Relaxed structures from a DFT study of these cases:
- an O vacancy with added H near the interface of amorphous ZrO2 on amorphous Al2O3
- an O vacancy near the interface of amorphous ZrO2 on amorphous Al2O3

They can include metastable forms and reference structures, such as a clean host or a free molecule. Learned potentials proposed many of the starting structures, and made any amorphous part.

A periodic cell (Al52HO157Zr40, charge +1), relaxed in r2SCAN:
250
Lattice="11 0 0 0 11 0 0 0 23.5601" pbc="T T T"
O 0.685 4.5 0.143
Al 3.271 7.125 0.098
Zr 0.004 6.551 0.162
Zr 4.603 2.234 0.418
Zr 1.091 9.463 0.374
O 9.587 3.084 0.525
O 7.046 7.225 0.526
O 2.298 0.14 0.574
O 3.717 5.399 0.561
Zr 8.107 1.776 0.804
O 10.07 8.277 1.047
Zr 8.017 8.89 1.058
Zr 4.47 9.97 1.062
O 1.616 7.555 1.31
O 4.357 7.758 1.439
O 8.582 10.916 1.409
O 7.437 4.965 1.589
O 0.839 1.925 1.664
O 6.299 9.795 1.771
Zr 5.365 5.768 1.867
O 4.322 1.049 1.993
O 5.001 3.642 2.003
O 10.218 5.844 2.117
Zr 0.015 3.785 2.153
O 0.74 9.839 2.378
O 6.963 1.587 2.585
Zr 2.088 0.584 2.763
O 3.327 9.844 2.757
Zr 10.683 8.054 3.034
O 1.635 4.269 3.094
O 8.511 8.925 3.114
Zr 3.018 7.902 3.307
Zr 8.33 5.34 3.38
O 3.969 6.112 3.385
O 6.668 6.684 3.386
Zr 7.471 10.77 3.445
Zr 5.213 2.35 3.579
O 9.531 3.598 3.586
O 1.287 7.061 3.937
O 3.349 1.537 4.148
O 9.118 0.731 4.185
O 6.992 3.9 4.199
O 9.444 6.961 4.389
O 1.007 0.771 4.471
O 6.084 9.57 4.461
Zr 2.709 4.939 4.602
O 4.456 3.872 4.687
Zr 7.503 7.936 4.866
O 10.952 8.97 4.938
Zr 8.422 2.495 5.029
O 6.55 1.432 5.179
O 3.5 8.307 5.267
Zr 10.456 10.827 5.521
O 8.516 9.674 5.649
O 1.883 3.396 5.734
O 7.612 5.968 5.679
Zr 5.92 4.729 5.928
Zr 2.382 1.401 5.98
Zr 10.963 7.164 6.045
O 1.655 5.912 6.145
Zr 4.862 9.493 6.157
O 10.073 1.941 6.294
O 10.275 5.181 6.334
O 4.194 0.45 6.41
O 4.234 5.857 6.398
O 7.769 3.49 6.707
O 6.566 8.31 6.665
O 1.359 10.836 6.755
O 4.988 3.284 7.167
Zr 0.819 4.174 7.294
Zr 5.907 1.457 7.436
O 1.164 8.12 7.416
Zr 8.563 5.279 7.543
Zr 2.989 6.974 7.482
Zr 7.934 9.656 7.595
O 10.024 10.428 7.572
O 7.91 0.788 7.708
O 9.442 7.363 7.66
O 6.492 5.415 7.938
O 3.823 8.791 7.944
O 5.942 10.365 7.935
O 1.542 2.291 7.982
Zr 9.677 1.6 8.288
O 10.076 3.76 8.468
Zr 0.861 9.897 8.464
O 1.574 5.622 8.587
Zr 5.218 4.292 8.967
O 4.321 1.152 9.094
O 6.398 2.546 9.136
O 3.951 6.348 9.39
O 8.574 9.274 9.539
Zr 4.421 10.065 9.508
O 10.992 0.61 9.596
O 3.336 3.709 9.558
O 8.692 5.65 9.587
O 2.364 10.68 9.575
Zr 2.356 1.817 9.814
Zr 9.626 7.446 9.954
O 0.487 8.504 10.148
O 9.06 2.188 10.178
O 5.858 8.49 10.21
Zr 2.271 5.284 10.457
O 1.038 3.672 10.65
Zr 9.646 4.087 10.66
O 5.863 10.909 10.826
Zr 5.636 1.894 10.941
O 5.775 4.043 10.95
O 10.706 6.024 11.183
Zr 4.609 7.221 11.153
O 3.527 9.031 11.165
Zr 7.393 9.614 11.204
Zr 10.238 0.91 11.515
O 3.73 1.818 11.517
H 3.972 5.218 11.466
O 8.575 7.834 11.633
O 1.343 1.43 11.789
O 8.271 0.346 11.931
O 2.593 6.835 11.909
Zr 1.551 8.876 11.908
O 8.289 4.444 12.157
O 6.263 6.527 12.203
O 10.299 2.848 12.314
Al 6.569 4.773 12.269
O 10.947 10.104 12.338
Al 1.006 3.216 12.398
O 6.455 2.111 12.85
Al 2.777 1.253 12.933
Al 10.745 6.261 12.958
Al 7.611 7.329 13.134
O 0.925 4.895 13.216
O 7.014 9.073 13.157
O 0.845 7.587 13.405
O 2.102 10.469 13.437
Al 8.081 1.351 13.492
O 2.261 2.891 13.627
O 9.09 6.265 13.729
O 4.245 0.614 13.801
O 9.825 0.8 13.828
Al 2.517 6.687 13.829
O 6.59 4.607 14.033
O 3.461 8.233 14.096
Al 0.287 10.708 14.109
Al 8.374 4.546 14.188
Al 5.606 1.563 14.324
O 4.303 5.879 14.428
O 8.607 2.818 14.454
Al 3.581 10.039 14.474
O 6.995 0.474 14.676
Al 6.831 9.706 14.812
Al 1.552 4.107 14.896
O 6.743 7.278 14.883
O 0.827 1.211 15.117
Al 10.195 2.148 15.088
Al 4.86 7.529 15.102
Al 5.308 4.638 15.231
O 1.959 5.846 15.334
O 10.806 3.88 15.435
O 5.158 9.459 15.37
O 10.756 9.675 15.43
O 5.153 2.827 15.498
O 8.178 9.173 15.82
O 8.389 5.199 15.973
O 3.04 10.813 15.976
Al 8.153 7.31 16.083
O 2.361 3.202 16.226
Al 2.151 1.347 16.264
O 9.931 7.085 16.389
O 9.578 1.226 16.481
Al 9.273 10.418 16.549
Al 10.2 5.198 16.626
Al 0.008 8.459 16.697
O 4.285 7.296 16.77
O 5.76 4.878 17.008
Al 2.222 6.264 17.057
Al 4.281 10.346 17.23
Al 5.437 2.438 17.284
O 5.248 0.761 17.443
O 1.585 7.936 17.361
O 7.185 2.853 17.49
Al 7.562 4.653 17.477
O 0.664 5.513 17.567
Al 8.437 1.653 17.726
O 7.297 7.141 17.652
O 10.287 9.691 17.831
O 7.957 10.97 17.787
Al 5.552 7.607 17.949
O 2.428 1.537 17.971
Al 2.488 3.385 18.016
O 9.532 4.358 18.106
O 3.133 5.189 18.145
O 5.484 9.336 18.158
O 2.921 10.076 18.422
O 4.357 3.164 18.584
Al 4.857 4.975 18.64
Al 2.072 8.664 18.907
Al 6.839 10.217 18.881
O 1.097 3.541 19.154
Al 0.075 5.043 19.236
O 7.533 5.094 19.219
O 9.05 2.039 19.303
O 5.268 6.591 19.339
Al 7.942 6.937 19.437
Al 10.63 10.375 19.43
Al 2.616 0.503 19.486
O 9.677 6.822 19.654
O 7.606 8.823 19.678
O 0.791 0.628 19.768
Al 8.742 3.819 19.756
O 0.614 8.979 19.856
O 1.059 6.223 20.2
O 2.993 7.91 20.176
O 6.631 0.402 20.263
Al 0.924 2.307 20.406
O 2.683 2.003 20.493
O 5.281 4.435 20.458
Al 3.918 3.211 20.598
Al 10.939 7.537 20.606
O 9.378 10.772 20.571
Al 8.191 1.262 20.704
O 10.179 4.211 20.739
O 3.683 10.624 20.784
O 7.762 3.026 21.038
Al 2.636 6.301 21.016
Al 5.662 6.078 21.179
O 7.22 6.938 21.171
Al 5.222 0.267 21.45
O 2.925 4.522 21.36
Al 7.2 8.681 21.392
Al 3.914 8.861 21.397
O 5.007 2.216 21.609
O 5.614 9.349 21.692
Al 6.322 3.457 21.849
O 4.277 6.948 21.943
O 0.39 2.404 22.112
O 0.015 8.056 22.306
Al 9.472 10.615 22.323
O 8.403 0.999 22.482
Al 10.29 3.844 22.554
O 6.322 5.064 22.605
O 8.35 9.272 22.593
O 1.918 6.354 22.685
O 9.372 5.495 22.944
Al 2.451 4.54 23.129
O 3.078 8.911 23.064
O 0.017 10.948 23.066
O 5.079 0.333 23.234
O 2.72 2.767 23.446
Al 1.231 1.52 23.488
O 6.547 2.696 23.506
Al 7.705 5.693 23.511

A periodic cell (Al52HO157Zr40, charge +2, net moment 1 μB), relaxed in r2SCAN:
250
Lattice="11 0 0 0 11 0 0 0 23.5601" pbc="T T T"
Al 3.451 7.104 0.009
O 0.683 4.519 0.15
Zr 10.991 6.559 0.201
Zr 1.071 9.474 0.348
Zr 4.59 2.255 0.426
O 2.291 0.142 0.537
O 9.568 3.096 0.547
O 3.794 5.38 0.536
O 6.939 7.196 0.568
Zr 8.079 1.784 0.802
O 9.908 8.214 1.038
Zr 7.931 8.886 1.029
Zr 4.419 9.999 1.08
O 8.517 10.905 1.373
O 1.372 7.626 1.46
O 4.296 7.74 1.484
O 0.828 1.929 1.632
O 7.423 4.966 1.599
O 6.23 9.796 1.803
Zr 5.386 5.767 1.919
O 4.275 1.048 1.994
O 4.988 3.638 2.038
O 10.193 5.778 2.121
Zr 10.992 3.769 2.153
O 0.618 9.953 2.314
O 6.931 1.581 2.582
Zr 2.049 0.602 2.733
O 3.23 9.823 2.769
Zr 10.679 8.126 2.973
O 8.463 8.936 3.105
O 1.616 4.196 3.155
Zr 8.364 5.344 3.371
O 3.953 6.088 3.438
O 6.659 6.672 3.431
Zr 3.013 7.882 3.37
Zr 7.458 10.758 3.448
Zr 5.222 2.343 3.585
O 9.532 3.595 3.592
O 1.257 7.087 3.994
O 9.128 0.745 4.097
O 3.356 1.53 4.143
O 6.999 3.891 4.181
O 0.999 0.837 4.443
O 9.459 6.984 4.355
O 6.064 9.543 4.469
Zr 2.717 4.86 4.614
O 4.49 3.869 4.72
Zr 7.53 7.94 4.863
O 10.94 9.005 4.887
Zr 8.424 2.473 5
O 6.581 1.398 5.203
O 3.542 8.239 5.339
Zr 10.456 10.858 5.465
O 8.486 9.763 5.619
O 7.669 5.955 5.667
Zr 2.431 1.371 5.942
O 1.986 3.37 5.894
Zr 5.989 4.718 5.915
Zr 0.055 7.156 5.931
O 1.736 5.902 6.133
Zr 4.907 9.5 6.174
O 10.002 1.89 6.261
O 10.345 5.184 6.327
O 4.234 0.457 6.44
O 7.712 3.47 6.69
O 4.296 5.76 6.662
O 6.622 8.322 6.681
O 1.399 10.812 6.674
O 5.023 3.265 7.155
O 1.182 8.138 7.349
Zr 0.841 4.204 7.367
Zr 6.013 1.525 7.487
Zr 8.594 5.258 7.516
Zr 2.991 6.987 7.503
O 10.075 10.416 7.526
O 9.498 7.4 7.604
Zr 7.985 9.697 7.578
O 7.967 0.821 7.886
O 6.554 5.413 7.947
O 5.991 10.394 7.908
O 3.856 8.792 7.996
O 1.223 2.202 8.069
Zr 9.857 1.566 8.307
O 10.019 3.779 8.438
Zr 0.945 9.922 8.41
O 1.491 5.729 8.588
Zr 5.087 4.407 8.841
O 4.468 1.237 9.085
O 6.393 2.835 9.289
O 3.198 3.766 9.336
O 8.768 5.738 9.517
O 3.951 6.315 9.522
O 8.6 9.165 9.535
Zr 4.473 10.154 9.459
O 2.45 10.799 9.452
O 10.939 0.385 9.665
Zr 9.772 7.46 9.715
Zr 2.369 1.922 9.791
O 0.619 8.493 10.108
O 9.2 2.14 10.174
O 5.92 8.555 10.208
Zr 2.041 5.383 10.523
O 1.017 3.628 10.581
Zr 9.615 4.084 10.622
O 5.979 10.948 10.777
Zr 5.68 1.899 10.932
O 10.783 5.973 11.091
Zr 4.64 7.362 11.12
O 5.202 4.199 11.208
O 3.575 9.153 11.155
Zr 7.489 9.642 11.196
Zr 10.297 0.96 11.542
O 3.769 1.837 11.489
H 4.231 4.308 11.483
O 1.393 1.44 11.721
O 8.005 4.282 11.723
O 8.912 7.775 11.774
O 8.3 0.359 11.935
O 2.708 6.864 11.87
Zr 1.592 8.935 11.906
O 6.249 6.525 12.175
O 10.366 2.971 12.349
Al 6.476 4.76 12.326
O 10.979 10.119 12.336
Al 1.109 3.261 12.372
Al 10.237 6.773 12.593
Al 2.807 1.214 12.9
O 6.446 2.123 12.861
O 1.417 4.933 13.076
O 7.08 9.024 13.078
Al 7.557 7.273 13.158
O 0.677 7.584 13.211
Al 8.085 1.34 13.496
O 2.097 10.486 13.465
O 8.956 6.081 13.624
O 4.271 0.547 13.743
O 2.232 2.736 13.687
Al 2.211 6.563 13.679
O 9.864 0.835 13.8
O 6.636 4.556 14.063
O 3.245 8.136 14.086
Al 0.289 10.711 14.132
Al 5.601 1.503 14.314
O 8.615 2.803 14.448
Al 8.38 4.52 14.38
O 4.363 5.75 14.454
Al 3.574 9.977 14.467
O 6.989 0.407 14.632
Al 6.816 9.619 14.746
Al 1.629 4.124 14.854
O 6.785 7.265 14.858
Al 4.701 7.436 15.037
Al 10.237 2.164 15.076
O 5.136 9.29 15.13
O 0.808 1.163 15.199
Al 5.342 4.558 15.284
O 1.918 5.878 15.329
O 10.834 3.926 15.361
O 10.719 9.655 15.408
O 5.202 2.723 15.566
O 8.141 9.193 15.833
O 8.402 5.189 16.041
O 3.153 10.865 15.982
Al 8.123 7.358 16.112
O 2.381 3.221 16.221
Al 2.176 1.379 16.252
O 9.902 7.103 16.355
O 9.565 1.257 16.459
Al 10.242 5.23 16.628
Al 9.236 10.446 16.555
O 4.181 7.238 16.742
Al 10.984 8.473 16.702
O 5.767 4.86 17.04
Al 2.277 6.321 17.026
Al 5.474 2.404 17.378
O 1.56 7.975 17.377
Al 4.153 10.453 17.401
Al 7.558 4.691 17.543
O 7.207 2.875 17.555
O 0.681 5.578 17.576
O 7.24 7.133 17.637
O 5.322 0.718 17.718
Al 8.483 1.692 17.747
O 7.946 0.026 17.779
O 10.266 9.717 17.825
Al 5.479 7.593 17.898
O 2.474 1.542 17.967
Al 2.498 3.405 18.01
O 9.557 4.402 18.134
O 3.117 5.193 18.145
O 5.373 9.319 18.057
O 2.797 10.116 18.489
O 4.347 3.165 18.595
Al 4.828 4.974 18.651
Al 6.675 10.351 18.772
Al 1.992 8.671 18.945
O 1.09 3.561 19.12
Al 0.095 5.066 19.223
O 9.095 2.058 19.328
O 7.544 5.141 19.268
O 5.234 6.603 19.312
Al 7.894 7.026 19.424
Al 10.576 10.406 19.432
Al 2.529 0.557 19.542
O 7.467 8.916 19.578
O 9.62 6.935 19.664
O 0.716 0.692 19.756
Al 8.752 3.847 19.78
O 0.559 9.022 19.899
O 2.947 7.941 20.206
O 6.59 0.442 20.273
O 1.004 6.258 20.253
Al 0.833 2.375 20.406
O 2.606 2.057 20.522
O 5.236 4.455 20.454
Al 3.863 3.244 20.631
Al 10.879 7.58 20.648
O 9.327 10.767 20.584
Al 8.169 1.27 20.697
O 10.206 4.208 20.749
O 3.63 10.68 20.806
O 7.733 3.031 21.01
Al 2.593 6.335 21.047
Al 5.684 6.103 21.136
O 7.183 7.044 21.137
Al 7.148 8.791 21.305
O 2.877 4.565 21.38
Al 3.876 8.92 21.394
Al 5.189 0.31 21.464
O 4.963 2.249 21.628
O 5.562 9.406 21.685
Al 6.304 3.474 21.835
O 4.3 6.966 21.917
O 0.353 2.418 22.131
Al 9.427 10.628 22.34
O 0.026 8.083 22.351
O 8.384 1.033 22.48
O 6.37 5.091 22.537
Al 10.276 3.862 22.578
O 8.279 9.295 22.573
O 1.959 6.41 22.773
O 9.355 5.508 22.95
O 3.09 8.899 23.09
O 10.992 10.95 23.052
Al 2.451 4.561 23.156
O 5.069 0.358 23.253
Al 1.221 1.526 23.463
O 6.527 2.733 23.505
O 2.71 2.786 23.451
Al 7.688 5.705 23.523

A periodic cell (Al52HO157Zr40, charge +2, net moment 1 μB), relaxed in r2SCAN:
250
Lattice="11 0 0 0 11 0 0 0 23.5601" pbc="T T T"
O 0.709 4.521 0.109
Zr 0.018 6.55 0.179
Zr 1.116 9.48 0.296
Zr 4.609 2.254 0.424
O 2.321 0.147 0.515
O 9.602 3.097 0.511
O 3.842 5.374 0.5
O 6.952 7.189 0.532
Zr 8.099 1.805 0.784
O 9.883 8.181 1.003
Zr 7.926 8.873 1.013
Zr 4.414 10.008 1.043
O 4.305 7.748 1.449
O 8.509 10.922 1.383
O 1.371 7.65 1.452
O 0.843 1.923 1.628
O 7.452 4.949 1.571
O 6.225 9.784 1.778
Zr 5.407 5.749 1.896
O 4.298 1.041 1.993
O 5 3.639 2.04
Zr 10.995 3.776 2.135
O 10.198 5.759 2.089
O 0.597 9.969 2.254
O 6.947 1.618 2.574
Zr 2.03 0.594 2.747
O 3.212 9.82 2.719
Zr 10.655 8.184 2.916
O 1.67 4.277 2.996
O 8.475 8.967 3.09
Zr 8.369 5.351 3.346
Zr 2.992 7.874 3.281
O 3.962 6.098 3.388
O 6.695 6.681 3.374
Zr 7.428 10.778 3.37
Zr 5.192 2.323 3.595
O 9.544 3.585 3.609
O 1.22 7.068 3.948
O 3.304 1.556 4.134
O 7.011 3.938 4.206
O 9.033 0.696 4.259
O 9.458 6.994 4.324
O 0.98 0.75 4.48
Zr 2.727 4.844 4.539
O 6.094 9.616 4.481
O 4.467 3.844 4.73
O 10.995 9.058 4.821
Zr 7.509 7.95 4.865
Zr 8.381 2.511 5.046
O 6.483 1.51 5.205
O 3.474 8.288 5.24
Zr 10.415 10.827 5.537
O 1.756 3.357 5.636
O 7.599 6.017 5.721
O 8.583 9.543 5.74
Zr 0.125 7.165 5.768
Zr 2.365 1.4 5.976
Zr 5.949 4.712 5.95
O 1.717 5.848 6.075
Zr 4.842 9.465 6.154
O 10.084 1.988 6.296
O 4.199 0.428 6.38
O 10.259 5.395 6.432
O 4.276 5.854 6.448
O 6.5 8.3 6.647
O 7.776 3.542 6.72
O 1.382 10.828 6.79
O 4.964 3.25 7.191
Zr 0.749 4.155 7.217
O 1.075 8.069 7.342
Zr 5.855 1.401 7.451
Zr 2.975 6.923 7.46
O 7.864 0.767 7.646
Zr 8.516 5.366 7.591
O 10.02 10.444 7.6
Zr 7.935 9.525 7.662
O 1.627 2.346 7.937
O 9.044 7.546 7.909
O 6.458 5.381 7.994
O 3.742 8.755 7.959
O 5.901 10.318 7.985
Zr 9.607 1.594 8.256
O 10.048 3.767 8.438
Zr 0.832 9.848 8.434
O 1.546 5.595 8.533
Zr 5.153 4.259 8.967
O 4.19 1.067 9.053
O 6.291 2.508 9.232
O 3.955 6.207 9.404
O 0.068 0.718 9.549
Zr 4.385 10.03 9.515
O 8.642 5.634 9.633
O 3.265 3.669 9.676
O 8.62 9.494 9.668
Zr 2.235 1.72 9.804
O 2.284 10.539 9.754
Zr 9.539 7.49 9.968
O 9.001 2.165 10.129
O 0.425 8.492 10.107
O 5.912 8.507 10.168
Zr 2.166 5.184 10.38
O 0.934 3.6 10.628
Zr 9.6 4.073 10.629
O 5.733 10.903 10.92
Zr 5.54 1.895 11.015
O 5.536 4.178 11.029
O 10.733 5.994 11.093
Zr 4.74 7.153 11.05
O 3.495 8.77 11.118
Zr 7.362 9.686 11.252
Zr 10.175 0.905 11.468
O 3.623 1.748 11.482
O 8.519 7.87 11.641
O 1.256 1.393 11.839
Zr 1.507 9.015 11.793
O 8.21 0.422 11.962
O 3.105 6.136 12.008
O 8.25 4.427 12.134
O 6.278 6.514 12.241
O 10.202 2.791 12.277
Al 6.538 4.731 12.321
O 10.9 10.109 12.331
Al 0.913 3.168 12.396
Al 2.729 1.243 12.948
O 6.431 2.196 12.861
Al 10.792 6.238 12.868
O 1.084 7.487 13.061
H 4.161 3.738 13.244
O 0.771 4.796 13.21
Al 7.62 7.346 13.155
O 7.019 9.101 13.191
O 2.113 10.455 13.415
Al 8.09 1.414 13.513
O 2.236 2.904 13.587
O 9.146 6.282 13.682
O 4.243 0.641 13.782
O 9.81 0.799 13.85
Al 2.761 6.612 13.767
O 3.573 8.224 14.048
O 6.637 4.62 14.086
Al 0.279 10.73 14.1
Al 8.418 4.585 14.202
Al 5.589 1.601 14.333
O 8.636 2.854 14.473
O 4.388 5.886 14.53
Al 3.615 10.035 14.457
O 6.987 0.53 14.675
Al 6.855 9.762 14.831
Al 1.525 4.125 14.868
O 6.796 7.299 14.896
O 0.856 1.223 15.075
Al 10.213 2.162 15.1
Al 4.931 7.553 15.124
O 1.978 5.868 15.24
Al 5.36 4.618 15.285
O 5.188 9.495 15.397
O 10.798 9.667 15.406
O 10.817 3.878 15.476
O 5.189 2.805 15.576
O 8.202 9.217 15.831
O 8.427 5.233 15.982
O 3.084 10.842 15.957
Al 8.186 7.35 16.098
Al 2.172 1.367 16.239
O 2.371 3.218 16.182
O 9.958 7.117 16.383
O 9.639 1.248 16.501
Al 10.227 5.227 16.627
Al 9.297 10.448 16.565
Al 0.04 8.482 16.699
O 4.29 7.331 16.772
O 5.811 4.914 17.032
Al 2.27 6.292 16.988
Al 4.295 10.344 17.231
Al 5.489 2.402 17.348
O 1.618 7.957 17.341
O 7.225 2.88 17.533
Al 7.598 4.697 17.5
O 0.706 5.553 17.54
O 5.316 0.721 17.566
Al 8.502 1.697 17.742
O 7.322 7.161 17.653
O 7.991 0.022 17.783
O 10.323 9.715 17.825
O 2.452 1.56 17.942
Al 2.506 3.409 17.974
Al 5.569 7.609 17.95
O 9.565 4.402 18.117
O 3.159 5.197 18.08
O 5.476 9.327 18.164
O 2.924 10.1 18.411
O 4.367 3.169 18.568
Al 4.864 4.978 18.62
Al 6.799 10.301 18.828
Al 2.09 8.68 18.894
O 1.125 3.574 19.126
Al 0.115 5.077 19.22
O 7.576 5.144 19.246
O 9.12 2.069 19.317
O 5.272 6.589 19.324
Al 7.988 7.002 19.422
Al 10.645 10.396 19.43
Al 2.621 0.536 19.465
O 9.716 6.886 19.646
O 7.613 8.897 19.62
O 0.798 0.66 19.739
Al 8.775 3.854 19.765
O 0.643 9.008 19.86
O 1.075 6.244 20.233
O 3.008 7.932 20.174
O 6.647 0.445 20.259
Al 0.918 2.34 20.378
O 5.289 4.435 20.427
O 2.679 2.031 20.48
Al 3.915 3.234 20.593
Al 10.968 7.575 20.621
O 9.395 10.786 20.578
Al 8.22 1.282 20.692
O 10.218 4.241 20.733
O 3.689 10.667 20.77
O 7.781 3.037 21.02
Al 2.657 6.328 21.023
Al 5.737 6.082 21.107
O 7.248 7.013 21.133
Al 7.205 8.754 21.323
Al 5.234 0.311 21.442
O 2.934 4.556 21.362
Al 3.935 8.92 21.35
O 5.004 2.238 21.607
O 5.622 9.398 21.665
Al 6.334 3.465 21.818
O 4.357 6.96 21.889
O 0.397 2.416 22.093
O 0.077 8.092 22.33
Al 9.461 10.632 22.33
O 8.408 1.026 22.477
Al 10.312 3.865 22.538
O 6.397 5.079 22.522
O 8.321 9.298 22.578
O 2.006 6.413 22.754
O 9.385 5.517 22.932
O 3.131 8.901 23.047
O 0.018 10.959 23.047
Al 2.484 4.56 23.133
O 5.091 0.358 23.234
O 2.734 2.786 23.441
Al 1.248 1.536 23.453
O 6.542 2.733 23.497
Al 7.716 5.7 23.497
Al 3.513 7.098 23.519
